DFT results

According to DFT-PBE, Pb2SnZrO6 (P4/mmm) has a harmonic average of the effective mass of holes over crystal directions of 1.715 m_0.
At the DFT (LDA) level, YLa3O6 (#148) (remark: doubtful) shows a harmonic average of the effective mass of holes over crystal directions of 8.371 m_0.
At the PBE+D3(BJ) level, Sn7ZnO8 (Pmm2) (-0.5% biaxial strain in the (001) plane) shows a harmonic average of the effective mass of holes over crystal directions of 1.923 m_0, a strain energy of 0.528 meV per atom and a mean biaxial stress (tension positive) of -0.801 GPa.
At the rev-vdW-DF2 level, HfSnO3 (#148) (-1.5% biaxial strain in the (0001) plane) shows a harmonic average of the effective mass of holes over crystal directions of 0.549 m_0, a strain energy of 5.125 meV per atom and a mean biaxial stress (tension positive) of -3.081 GPa.
According to SCAN, Mg4SeTe3 (#156) has a harmonic average of the effective mass of holes over crystal directions of 0.563 m_0.
According to DFT (LDA), ZrHfBa2O6 (#225) has a harmonic average of the effective mass of holes over crystal directions of 1.155 m_0.
According to DFT-PBE, Ti2BiKO6 (#225) (on the lattice of KBiHf2O6) (remark: doubtful) has a harmonic average of the effective mass of holes over crystal directions of 1.641 m_0.
According to DFT-PBEsol, Sn2Si3C5 (#160) has a harmonic average of the effective mass of holes over crystal directions of 0.523 m_0.
According to DFT-PBE, ZrHfO4 (#7) (at 16 GPa) (remark: doubtful) has a harmonic average of the effective mass of holes over crystal directions of 1.457 m_0.
According to DFT-PBE, AlGaScN3 (#107) (+1.5% uniaxial strain along [110]) has a harmonic average of the effective mass of holes over crystal directions of 0.332 m_0, a strain energy of 1.620 meV per atom and a uniaxial stress (+ tensile, − compressive) of 3.479 GPa.
At the DFT-PBEsol level, LuYCl6 (#174) (remark: doubtful) shows a harmonic average of the effective mass of holes over crystal directions of 1.164 m_0.
According to DFT-PBEsol, Al8As7Sb (Pm) has a harmonic average of the effective mass of holes over crystal directions of 0.286 m_0.
According to DFT-PBE, TiZrHf2O8 (#111) (remark: doubtful) has a harmonic average of the effective mass of holes over crystal directions of 2.442 m_0.
At the PBE+D3 level, HgZn7Se6Te2 (#38) (remark: doubtful: the cell isn't fully relaxed) shows a harmonic average of the effective mass of holes over crystal directions of 0.173 m_0.
According to GFN1-xTB (tight binding), GeSi5N8 (#6) (-3% biaxial strain in the (001) plane) has a harmonic average of the effective mass of holes over crystal directions of 2.006 m_0, a strain energy of 21.59 meV per atom and a mean biaxial stress (tension positive) of -10.19 GPa.
According to DFT-PBE, Hf3Si3N8 (R3) (+2.25% uniaxial strain along [0001]) has a harmonic average of the effective mass of holes over crystal directions of 2.124 m_0 and a uniaxial stress (+ tensile, − compressive) of 7.072 GPa.
At the DFT (r2SCAN) level, ZrHf3O8 (#111) (remark: doubtful) shows a harmonic average of the effective mass of holes over crystal directions of 1.336 m_0.
According to DFT-PBE, cotunnite (PbCl2) (#62) has a harmonic average of the effective mass of holes over crystal directions of 2.061 m_0.
At the DFT (r2SCAN) level, Ag2CO3 (#194) (remark: doubtful) shows a harmonic average of the effective mass of holes over crystal directions of 1.481 m_0.
According to DFT (r2SCAN), Ca2H3PO6 (#189) (+2.4% uniaxial strain along [0001]) (remark: doubtful) has a harmonic average of the effective mass of holes over crystal directions of 1.863 m_0.
According to DFT-PBEsol, AlGaAsSb (#160) (+1.5% biaxial strain in the (0001) plane) has a harmonic average of the effective mass of holes over crystal directions of 0.095 m_0, a strain energy of 4.610 meV per atom and a mean biaxial stress (tension positive) of 1.936 GPa.
At the DFT (r2SCAN) level, Zr2SrBaO6 (#123) (+1.6% uniaxial strain along [001]) (remark: doubtful) shows a harmonic average of the effective mass of holes over crystal directions of 1.319 m_0.
At the PBEsol+D3(BJ) level, ZnSiN2 (#160) shows a harmonic average of the effective mass of holes over crystal directions of 0.581 m_0.
At the PBE+D3(BJ) level, K2Hg3Ge2Te8 (C2) (remark: doubtful: the gap is so narrow that the bands may be inverted) shows a harmonic average of the effective mass of holes over crystal directions of 0.817 m_0.